Computed values

Hf2Co4MgZn [Amm2] by PET-OMat-S (machine-learned potential) => shear modulus (Hill average) 63.84 GPa, Young's modulus (Hill average) 166.8 GPa, Poisson's ratio (Hill average) 0.307, longitudinal speed of sound in a polycrystal 4.758 km/s, transverse speed of sound in a polycrystal 2.512 km/s, elastic Debye temperature 346.9 K